Relaxed structures from a DFT study of V on Si's site at the C core of the 30° Shockley partial in SiC (F-43m)

They can include metastable forms and reference structures, such as a clean host or a free molecule. Learned potentials proposed many of the starting structures, and made any amorphous part.

The defect in the dipole's cell (C288Si287V, charge +1), relaxed in r2SCAN:
576
Lattice="16.4965 -15.1155 0.7512 15.6266 15.1155 -0.6638 0 0 12.3218" pbc="T T T"
C 9.607 7.229 -0.272
Si 20.343 5.346 -0.167
C 20.323 7.225 -0.173
Si 11.407 7.856 -0.189
Si 22.093 7.858 -0.228
C 11.424 9.748 -0.168
C 16.855 2.197 -0.053
Si 13.28 2.828 -0.085
Si 18.62 2.83 -0.079
C 13.226 4.711 -0.141
C 18.574 4.714 -0.124
Si 15.01 5.338 -0.121
C 14.988 7.224 -0.132
Si 16.769 7.85 -0.128
C 16.772 9.736 -0.104
Si 13.221 10.371 -0.108
Si 18.548 10.359 -0.124
C 18.567 12.245 -0.074
Si 16.939 0.311 0.034
C 13.269 12.261 -0.038
Si 15.067 12.897 -0.02
C 9.97 -0.348 0.136
Si 11.672 0.3 0.053
C 13.501 -2.835 0.171
Si 9.987 -2.254 0.24
Si 20.633 -2.187 0.179
C 22.519 -5.331 0.316
C 24.322 -2.761 0.334
Si 8.253 -4.818 0.368
Si 24.315 -4.679 0.387
C 8.273 -2.993 0.364
C 6.463 -5.391 0.453
Si 4.702 -2.243 0.542
C 4.727 -0.343 0.645
Si 26.15 -2.173 0.652
Si 3.038 0.314 0.735
C 31.683 -0.322 0.841
Si 29.928 0.317 0.895
C 3.217 2.209 0.9
Si 5.017 2.824 0.94
C 26.304 -0.286 0.954
C 5.088 4.713 1.05
Si 26.524 2.894 1.136
C 26.545 4.766 1.169
Si 6.882 5.334 1.161
Si 8.708 7.876 1.239
C 7.365 -0.499 1.256
C 8.78 2.165 1.336
C 24.752 2.347 1.256
C 10.531 4.706 1.328
Si 22.996 5.387 1.286
C 22.984 7.256 1.295
Si 10.601 2.827 1.405
Si 21.273 2.845 1.401
C 15.906 4.711 1.428
C 21.237 4.728 1.365
Si 12.328 5.341 1.382
Si 17.681 5.339 1.417
C 12.307 7.227 1.366
C 17.659 7.223 1.407
Si 19.434 7.849 1.379
Si 14.098 7.854 1.406
C 14.107 9.742 1.432
C 19.431 9.731 1.398
Si 15.894 10.369 1.447
C 23.089 -0.31 1.491
C 14.185 2.195 1.477
C 19.517 2.205 1.466
Si 15.958 2.826 1.476
C 15.934 12.26 1.508
Si 17.719 12.892 1.494
C 12.527 -0.326 1.627
C 17.846 -0.318 1.586
Si 9 0.241 1.611
Si 14.285 0.308 1.588
Si 19.602 0.32 1.552
Si 24.728 0.529 1.591
C 14.401 -12.903 1.691
Si 16.181 -12.272 1.668
C 16.23 -10.382 1.729
Si 18.012 -9.752 1.738
Si 16.22 -4.719 1.74
C 16.174 -2.834 1.691
Si 12.613 -2.213 1.712
Si 17.944 -2.202 1.686
Si 12.69 -9.737 1.779
C 12.691 -7.856 1.798
C 18.031 -7.863 1.763
Si 14.464 -7.231 1.766
Si 19.816 -7.235 1.798
C 14.446 -5.347 1.755
C 19.811 -5.346 1.781
Si 10.889 -4.738 1.819
Si 21.597 -4.71 1.828
C 10.856 -2.853 1.787
C 21.557 -2.823 1.764
Si 7.358 -2.311 1.844
Si 23.335 -2.158 1.785
C 23.411 -7.881 1.914
Si 9.136 -7.249 1.897
C 9.125 -5.379 1.911
C 25.22 -5.332 1.965
Si 5.576 -4.767 2.008
C 5.589 -2.891 2.034
Si 27.027 -4.725 2.112
Si 5.782 0.248 2.094
C 27.066 -2.834 2.188
Si 28.884 -2.216 2.262
C 2.19 -0.326 2.273
Si 0.44 0.314 2.324
C 29.031 -0.322 2.414
Si 27.297 0.324 2.503
C 5.947 2.143 2.466
C 27.379 2.225 2.645
C 7.818 4.69 2.742
Si 25.661 5.385 2.731
V 7.793 2.738 2.823
Si 23.891 2.948 2.825
C 23.877 4.8 2.815
Si 9.636 5.33 2.844
C 9.611 7.23 2.809
C 22.165 2.224 2.941
C 13.224 4.707 2.941
Si 20.345 5.349 2.913
C 14.99 7.224 2.949
C 20.325 7.23 2.908
Si 11.412 7.859 2.893
Si 22.095 7.866 2.852
C 11.422 9.751 2.913
Si 22.225 0.332 3.042
C 11.494 2.182 2.976
C 16.859 2.198 3.027
Si 13.282 2.821 2.997
Si 18.622 2.832 3.001
C 18.576 4.715 2.956
Si 15.01 5.338 2.961
Si 16.772 7.852 2.952
C 16.779 9.741 2.976
Si 13.219 10.373 2.974
Si 18.559 10.366 2.956
C 13.26 12.264 3.046
C 18.602 12.26 3.005
C 15.193 -0.32 3.133
C 20.487 -0.31 3.12
Si 11.596 0.296 3.144
Si 16.948 0.312 3.112
Si 15.057 12.897 3.063
C 17.058 -12.904 3.199
Si 18.848 -12.273 3.206
Si 15.274 -2.206 3.22
C 9.797 -0.351 3.238
Si 13.528 -12.265 3.251
C 13.567 -10.376 3.303
C 18.903 -10.383 3.28
Si 20.693 -9.758 3.333
Si 15.344 -9.748 3.279
C 15.354 -7.86 3.302
Si 17.133 -7.233 3.301
C 11.786 -5.358 3.344
C 17.12 -5.346 3.289
Si 13.553 -4.724 3.297
Si 18.901 -4.718 3.304
C 13.512 -2.84 3.25
C 18.854 -2.832 3.251
Si 9.949 -2.233 3.324
Si 20.63 -2.193 3.265
C 10.032 -7.866 3.41
C 20.72 -7.865 3.352
Si 11.802 -7.237 3.351
Si 22.512 -7.235 3.428
C 22.522 -5.33 3.398
C 24.332 -2.751 3.41
C 6.456 -5.373 3.534
Si 8.218 -4.74 3.455
Si 24.318 -4.676 3.467
C 8.181 -2.818 3.455
Si 4.767 -2.247 3.621
Si 26.18 -2.185 3.73
C 4.951 -0.346 3.708
Si 3.145 0.301 3.801
C 31.656 -0.322 3.927
C 26.421 -0.318 4.046
Si 29.906 0.318 3.986
Si 24.775 0.527 3.957
C 3.264 2.199 3.978
Si 5.067 2.823 4.054
C 5.104 4.713 4.126
Si 26.538 2.902 4.221
C 24.782 2.341 4.342
C 26.551 4.771 4.25
Si 6.899 5.323 4.278
Si 8.712 7.876 4.323
C 10.524 4.691 4.415
C 21.235 4.729 4.445
Si 22.993 5.39 4.373
C 12.305 7.222 4.446
C 22.983 7.257 4.375
C 8.799 2.093 4.456
C 19.513 2.205 4.547
Si 10.585 2.796 4.486
Si 21.269 2.846 4.485
C 15.907 4.711 4.509
Si 12.322 5.333 4.466
Si 17.682 5.339 4.497
C 17.659 7.223 4.488
Si 19.434 7.848 4.46
Si 14.097 7.852 4.486
C 14.108 9.741 4.511
C 19.429 9.729 4.482
Si 15.895 10.369 4.525
C 23.198 -0.274 4.597
Si 19.591 0.32 4.642
C 14.188 2.195 4.556
Si 15.96 2.826 4.556
C 15.937 12.26 4.582
Si 17.722 12.895 4.566
C 12.536 -0.329 4.676
C 17.838 -0.318 4.671
Si 14.29 0.308 4.651
C 14.395 -12.902 4.773
Si 16.177 -12.27 4.75
C 16.228 -10.38 4.81
Si 18.011 -9.749 4.821
C 18.031 -7.86 4.844
Si 14.465 -7.23 4.848
C 14.446 -5.346 4.838
Si 16.219 -4.719 4.822
C 10.859 -2.861 4.845
C 16.172 -2.834 4.775
C 21.574 -2.809 4.844
Si 12.613 -2.216 4.78
Si 17.941 -2.202 4.769
Si 12.693 -9.734 4.861
C 12.692 -7.854 4.881
Si 19.817 -7.232 4.88
C 19.814 -5.341 4.861
Si 10.89 -4.743 4.887
Si 21.603 -4.703 4.909
Si 23.364 -2.14 4.873
Si 8.946 0.231 4.859
C 23.419 -7.888 4.994
Si 9.136 -7.252 4.958
C 9.126 -5.384 4.957
C 25.219 -5.332 5.045
Si 5.574 -4.77 5.1
C 5.578 -2.899 5.149
Si 7.339 -2.302 5.106
Si 27.026 -4.726 5.198
C 27.061 -2.835 5.281
C 2.204 -0.322 5.317
Si 28.878 -2.21 5.35
Si 0.449 0.315 5.38
Si 5.725 0.286 5.364
C 29.007 -0.316 5.517
Si 27.25 0.336 5.603
C 5.963 2.177 5.595
C 7.346 -0.491 5.692
C 27.378 2.23 5.731
C 7.811 4.668 5.845
Si 25.656 5.387 5.811
Si 7.798 2.757 5.883
Si 23.896 2.906 5.894
C 23.881 4.778 5.89
Si 9.611 5.325 5.926
C 9.61 7.228 5.888
Si 22.092 7.858 5.933
C 22.161 2.225 6.017
C 13.227 4.71 6.022
C 18.574 4.714 6.038
Si 15.01 5.339 6.042
Si 20.343 5.346 5.994
C 14.989 7.224 6.03
C 20.323 7.225 5.988
Si 11.408 7.855 5.974
Si 16.77 7.851 6.033
C 11.425 9.748 5.993
Si 18.549 10.361 6.037
Si 22.259 0.344 6.104
C 11.512 2.183 6.059
C 16.856 2.197 6.11
Si 13.285 2.826 6.078
Si 18.621 2.83 6.083
C 16.773 9.737 6.057
Si 13.221 10.371 6.053
C 18.57 12.248 6.088
C 13.269 12.262 6.123
Si 15.067 12.898 6.141
C 15.176 -0.319 6.217
C 20.504 -0.304 6.183
Si 11.677 0.295 6.215
Si 16.939 0.311 6.195
C 17.065 -12.904 6.271
Si 13.527 -12.266 6.335
Si 18.858 -12.273 6.284
C 13.502 -2.836 6.333
C 18.858 -2.83 6.329
Si 15.267 -2.205 6.302
Si 20.633 -2.187 6.34
C 9.986 -0.375 6.3
C 13.567 -10.376 6.384
C 18.907 -10.383 6.354
Si 20.698 -9.761 6.415
Si 15.344 -9.748 6.361
C 15.355 -7.86 6.383
C 20.721 -7.867 6.431
Si 11.798 -7.233 6.432
Si 17.134 -7.232 6.382
C 11.777 -5.351 6.427
C 17.122 -5.345 6.369
Si 13.548 -4.721 6.378
Si 18.902 -4.716 6.384
Si 9.993 -2.264 6.402
C 10.023 -7.853 6.491
Si 22.514 -7.239 6.511
C 22.521 -5.334 6.477
Si 8.253 -4.819 6.529
Si 24.316 -4.68 6.548
C 8.275 -2.997 6.526
C 24.322 -2.761 6.494
C 6.463 -5.391 6.614
Si 4.706 -2.236 6.707
Si 26.15 -2.173 6.813
C 4.737 -0.336 6.814
Si 3.048 0.318 6.9
C 31.684 -0.321 7.001
C 26.304 -0.286 7.114
Si 29.928 0.317 7.055
C 3.239 2.211 7.068
Si 5.054 2.823 7.132
C 5.098 4.715 7.214
Si 26.523 2.894 7.297
C 26.545 4.766 7.33
Si 6.902 5.323 7.349
C 7.37 -0.503 7.425
C 24.752 2.348 7.417
Si 22.995 5.387 7.447
Si 8.71 7.875 7.402
C 8.789 2.143 7.489
C 10.527 4.701 7.491
C 21.237 4.728 7.526
Si 12.318 5.336 7.545
C 12.306 7.225 7.527
C 22.984 7.255 7.456
Si 19.434 7.849 7.54
C 14.184 2.195 7.641
C 19.517 2.205 7.628
Si 10.572 2.811 7.554
Si 15.957 2.826 7.639
Si 21.273 2.845 7.562
C 15.905 4.711 7.59
Si 17.681 5.339 7.578
C 17.659 7.223 7.568
Si 14.095 7.852 7.567
C 14.107 9.742 7.593
C 19.431 9.731 7.559
Si 15.893 10.369 7.608
C 17.846 -0.318 7.747
C 23.089 -0.31 7.652
Si 9.003 0.262 7.748
Si 19.602 0.32 7.713
C 15.934 12.26 7.668
Si 17.719 12.893 7.655
Si 16.183 -12.271 7.829
Si 17.943 -2.202 7.847
C 12.529 -0.325 7.792
Si 14.285 0.309 7.751
Si 24.728 0.529 7.752
C 14.402 -12.902 7.851
C 16.231 -10.381 7.889
Si 18.014 -9.752 7.9
Si 12.689 -9.737 7.94
C 18.031 -7.863 7.924
Si 14.464 -7.231 7.927
C 14.446 -5.346 7.917
C 19.811 -5.345 7.941
Si 16.22 -4.718 7.901
C 16.173 -2.833 7.853
C 21.557 -2.823 7.924
Si 12.612 -2.212 7.875
Si 23.335 -2.158 7.946
C 12.69 -7.856 7.959
Si 19.816 -7.235 7.959
Si 10.889 -4.738 7.983
Si 21.597 -4.71 7.989
C 10.857 -2.855 7.953
Si 7.359 -2.308 8.005
C 23.416 -7.886 8.077
Si 9.136 -7.249 8.058
C 9.125 -5.38 8.072
C 25.221 -5.331 8.125
Si 5.576 -4.766 8.169
C 5.59 -2.892 8.197
Si 27.027 -4.725 8.273
C 27.067 -2.834 8.348
Si 5.796 0.271 8.272
Si 28.884 -2.216 8.422
C 2.19 -0.326 8.433
Si 0.441 0.315 8.484
C 29.031 -0.322 8.574
Si 27.297 0.324 8.663
C 5.987 2.154 8.661
C 27.379 2.225 8.805
Si 7.809 2.75 8.942
C 7.812 4.666 8.924
Si 25.661 5.385 8.893
Si 23.891 2.948 8.986
C 23.877 4.8 8.976
Si 9.608 5.324 9.002
C 9.608 7.228 8.969
Si 22.095 7.866 9.012
C 11.481 2.184 9.138
C 22.165 2.224 9.102
C 13.22 4.707 9.102
C 18.576 4.715 9.117
Si 15.006 5.336 9.122
Si 20.345 5.349 9.074
C 14.988 7.223 9.11
C 20.325 7.23 9.068
Si 11.406 7.856 9.053
Si 16.771 7.851 9.113
C 16.778 9.74 9.137
C 11.421 9.751 9.074
Si 13.217 10.372 9.135
Si 18.559 10.365 9.117
Si 22.225 0.332 9.203
C 16.858 2.198 9.189
Si 13.269 2.82 9.158
Si 18.622 2.831 9.162
C 13.26 12.263 9.206
C 18.6 12.258 9.166
Si 15.057 12.897 9.223
C 15.193 -0.32 9.295
C 20.487 -0.31 9.281
Si 11.587 0.302 9.305
Si 16.948 0.312 9.274
C 17.059 -12.904 9.357
Si 13.528 -12.265 9.411
Si 18.851 -12.273 9.366
C 18.904 -10.383 9.439
Si 15.344 -9.748 9.439
C 17.12 -5.346 9.449
C 13.512 -2.839 9.413
C 18.855 -2.831 9.411
Si 15.274 -2.206 9.382
Si 20.63 -2.193 9.426
C 9.79 -0.341 9.393
C 13.567 -10.376 9.463
Si 20.696 -9.758 9.493
C 15.354 -7.86 9.462
C 20.72 -7.863 9.512
Si 11.802 -7.236 9.513
Si 17.133 -7.232 9.461
C 11.786 -5.356 9.507
Si 13.553 -4.723 9.459
Si 18.901 -4.717 9.465
Si 9.944 -2.221 9.483
C 10.032 -7.865 9.572
Si 22.514 -7.234 9.588
C 22.522 -5.328 9.557
Si 8.218 -4.739 9.615
Si 24.318 -4.675 9.627
C 8.18 -2.818 9.617
C 24.332 -2.75 9.571
C 6.456 -5.374 9.694
Si 4.766 -2.246 9.782
Si 26.18 -2.185 9.891
C 4.946 -0.35 9.87
Si 3.142 0.302 9.962
C 31.654 -0.323 10.087
Si 29.905 0.318 10.146
Si 24.775 0.528 10.117
C 3.255 2.198 10.141
C 26.421 -0.318 10.207
Si 5.059 2.814 10.194
C 5.1 4.711 10.285
Si 26.538 2.902 10.382
C 26.551 4.771 10.411
Si 6.898 5.33 10.414
C 24.782 2.342 10.503
Si 22.994 5.39 10.534
C 22.983 7.257 10.536
Si 8.708 7.877 10.48
C 8.746 2.129 10.596
Si 10.552 2.801 10.641
Si 21.27 2.847 10.646
C 10.517 4.694 10.575
C 21.235 4.729 10.606
Si 12.314 5.332 10.624
C 12.303 7.222 10.607
C 17.658 7.222 10.649
Si 19.433 7.847 10.62
Si 14.094 7.851 10.646
C 19.428 9.728 10.643
C 14.182 2.195 10.717
C 19.514 2.205 10.708
Si 15.956 2.825 10.716
C 15.905 4.71 10.669
Si 17.681 5.338 10.658
C 14.106 9.74 10.671
Si 15.893 10.368 10.686
C 15.935 12.259 10.742
Si 17.72 12.893 10.725
C 12.531 -0.325 10.839
C 17.838 -0.318 10.832
C 23.198 -0.273 10.758
Si 14.286 0.309 10.812
Si 19.591 0.32 10.803
C 14.393 -12.902 10.932
Si 16.175 -12.27 10.908
C 16.172 -2.834 10.935
Si 12.611 -2.213 10.941
Si 17.941 -2.202 10.929
C 16.227 -10.38 10.97
Si 12.693 -9.734 11.022
Si 18.01 -9.748 10.978
C 12.692 -7.854 11.042
C 18.03 -7.859 11.004
Si 14.465 -7.23 11.009
Si 19.817 -7.231 11.038
C 14.446 -5.346 10.999
C 19.814 -5.34 11.022
Si 10.888 -4.738 11.049
Si 16.22 -4.719 10.983
C 10.855 -2.852 11.006
C 21.574 -2.809 11.005
Si 23.364 -2.14 11.033
Si 8.925 0.262 10.997
Si 9.136 -7.251 11.119
C 9.126 -5.382 11.118
Si 21.603 -4.701 11.069
C 23.414 -7.882 11.154
C 25.219 -5.33 11.206
Si 5.573 -4.772 11.26
C 5.577 -2.902 11.309
Si 7.336 -2.3 11.264
Si 27.025 -4.726 11.358
C 27.061 -2.835 11.442
Si 28.877 -2.209 11.511
C 2.198 -0.325 11.476
Si 0.445 0.314 11.539
Si 5.716 0.284 11.518
C 29.007 -0.316 11.678
C 7.338 -0.488 11.847
Si 27.25 0.336 11.764
C 5.942 2.177 11.755
C 27.378 2.23 11.892
Si 7.754 2.788 12.011
C 7.801 4.683 12
Si 25.656 5.387 11.972
Si 23.897 2.906 12.055
C 23.881 4.779 12.051
Si 9.606 5.329 12.08
C 11.496 2.187 12.217
C 22.162 2.226 12.178
C 20.504 -0.304 12.345
Si 22.259 0.344 12.265
C 17.056 -12.905 12.43
Si 18.845 -12.274 12.435
C 15.176 -0.32 12.377
Si 13.526 -12.266 12.496
C 13.567 -10.376 12.545
C 18.902 -10.383 12.513
Si 15.344 -9.749 12.521
C 15.355 -7.861 12.543
Si 17.134 -7.233 12.542
C 17.122 -5.346 12.53
Si 13.548 -4.721 12.538
Si 18.902 -4.716 12.545
C 18.858 -2.83 12.49
Si 15.267 -2.205 12.462
Si 20.692 -9.761 12.565
C 20.719 -7.867 12.591
Si 11.798 -7.232 12.593
C 11.777 -5.35 12.587
C 10.024 -7.853 12.652
Si 22.51 -7.234 12.664
